- indium monophosphide, complex of the P vacancy and Sn substituting for In, defect charge of +2: r²SCAN (remark: such values missed their lab check, which had only other elements; one k-point can split like atoms by about 0.3 eV) initial-state P 2p core-level binding-energy shift relative to the perfect crystal, averaged over 3 atoms 3.2 Å from the defect center 0.54 eV, initial-state In 3d core-level binding-energy shift relative to the perfect crystal, averaged over 3 atoms 3.4 Å from the defect center 1.08 eV, initial-state P 2p core-level binding-energy shift relative to the perfect crystal, averaged over 2 atoms 4.3 Å from the defect center 0.59 eV, initial-state In 3d core-level binding-energy shift relative to the perfect crystal, averaged over 6 atoms 4.4 Å from the defect center 0.40 eV, initial-state P 2p core-level binding-energy shift relative to the perfect crystal, averaged over 3 atoms 5.1 Å from the defect center 0.63 eV